compound	space group	system	functional	calculated band-gap energy [eV]
WTiN	P4/nmm, no. 129	-	DFT-HSE06	0.00
MnRhNiAl	Pmmm	on the lattice of MnRhNiGa	DFT (LDA)	0.00
AlIn2NSb2	F222, no. 22	-	DFT-PBEsol	0.00
magnesium hafnate (MgHfO3)	P4mm, no. 99	-	GW (G0W0 from PBE)	3.42